Simulation summary

Task: estimate the GGA-PBEsol result for tetragonal W3Ti (space group P4/mmm, No. 123).
Answer: atomic volume 15.5 Å^3/atom